DFT results

PBE0-D3(BJ) on r2SCAN+rVV10 geometries gives the reaction Al-N + HCl → Al-Cl + H-N of one molecule with one Al-N bond in amorphous Al3O3N (at one 1.89 Å bond picked as typical, with the attacked Al bonded to 2 O and 2 N, and the leaving N to 4 Al at angles of 95°, 105° and 127° to the bond) (remark: the same calculation in r2SCAN+rVV10 missed its lab check on reaction energies; a learned potential made the glass; other bonds change too; the search is unsure in glasses with a metal; the molecule falls apart with no barrier) a ΔE_r with respect to the isolated gas molecule and the empty glass host (exothermic if < 0) of 1.60 eV.
r2SCAN+rVV10 predicts that the ligand transfer F* + TiCl4 → Cl* + TiFCl3, which hands Cl to a top Al atom (originally bonded to 3 O and 3 F; already with 1 Cl in place of as many F) on F-terminated α-Al2O3(0001) (15.3 F/nm²) (periodic surface cell, 1.37 nm² in area) (remark: not checked against measurements; a surface atom is also pulled from its site; the product has a lower form) has a net reaction energy including product desorption, relative to the separated reactants of 2.33 eV and a product desorption energy of 0.71 eV.
r2SCAN+rVV10//rev-vdW-DF2 predicts that the step in which adsorbed CHCCCHCHO and adsorbed O react to give adsorbed CHCCCHCO and adsorbed OH on Ir(100) (remark: not checked against measurements) has a reaction energy at infinite separation of the adsorbed species of -0.34 eV.
r2SCAN on r2SCAN+rVV10 geometries gives the reaction Si-O + H2S → Si-SH + H-O of one molecule with one Si-O bond in amorphous SiOCN network in which 11% of the atoms are hydrogen (simulation cell Si40O40N18C10H14) (attack at the Si of one SiO3N1 unit, 1.62 Å bond taken as typical, leaving O shared by 2 Si with a bridging angle of 120°) (remark: the same calculation in r2SCAN+rVV10 missed its lab check on reaction energies; the glass is a bond-switching model; the attacked bond doesn't fully break) a ΔE_r with respect to the isolated gas molecule and the empty glass host (exothermic if < 0) of 2.23 eV.
RPBE//rev-vdW-DF2 gives the reaction Hf(N(CH3)2)2Cp(NH)* → Hf(N(CH3)2)2CpN* + H* on Hf/N-terminated HfN(100) (remark: this method puts whole depositions too far uphill) a reaction energy at infinite separation of the adsorbed species of 0.19 eV.
optB88-vdW//rev-vdW-DF2 predicts that the reaction CH3NH2* → CH2NH2* + H* on Mo/Si-terminated tetragonal MoSi2(110) (remark: not checked against measurements) has a reaction energy at infinite separation of the adsorbed species of 0.48 eV.
RPBE//rev-vdW-DF2 gives scission of surface-bound SiCl2N(CH3)2 into surface-bound N(CH3)2 and SiCl2 on the Si/Ti termination of Ti5Si3(0001) (remark: not checked against measurements; the program warned about an electronic state) a reaction energy at infinite separation of the adsorbed species of 0.01 eV.
rev-vdW-DF2 predicts that the WSi2(112) surface reaction Si3H8* → SiH3SiHSiH3* + H* (tetragonal structure, Si-terminated slab, 14.5 at./nm² of preadsorbed Si) (slab area 1.24 × 10⁻¹⁴ cm² per cell) (remark: not checked against measurements; the surface itself rearranges; the layer rearranges into a lower form than its reference; an adsorbed state may be short-lived; the search may have missed a lower arrangement of the layer) has a reaction energy at infinite separation of the adsorbed species of -1.22 eV.